Simulation summary

We ran HSE06 on r2SCAN geometries on an O vacancy (charge +1) in amorphous In-Ga oxide (In:Ga = 1:5) (remark: not checked against measurements; a learned potential made the glass; such forms are almost never the stable ones; some sites may ionize in a larger cell; some sites aren't minima in HSE06) and found that its total In, Ga and H hyperfine broadening of the ESR signal (1σ), average of 27 sites is 153.1 mT, its square root of the second central moment of the full In, Ga and H EPR hyperfine pattern, minimum over 27 sites is 53.5 mT, its largest overall EPR linewidth (standard deviation) from In, Ga and H hyperfine interactions across 27 sites is 714.9 mT and its site-to-site variability (1σ) of the overall EPR envelope width, taken as a standard deviation, from In, Ga and H hyperfine structure (27 sites) is 147.6 mT.
When an O vacancy holding one H (charge 0; as H on metal; the missing O was bonded to 5 Zn; nearest metals Zn at 2.0 Å, Zn at 2.2 Å, Zn at 2.2 Å, Zn at 2.4 Å and Zn at 2.5 Å) in amorphous Ga-Zn oxide (Ga:Zn = 1:5) is calculated with LAK on r2SCAN geometries (remark: not checked against measurements; a learned potential made the glass; it may ionize in a larger cell; this form is never the stable one in HSE06), the standard deviation of the full EPR spectrum due to In, Ga and H hyperfine splittings is 2.4 mT, the root-mean-square width of the entire electron spin resonance spectrum arising from indium, gallium and hydrogen hyperfine interactions (neglecting the nucleus that broadens it most) is 1.9 mT and the effective fraction of the ~150-atom cell over which the spin is delocalised (participation ratio) is 0.065.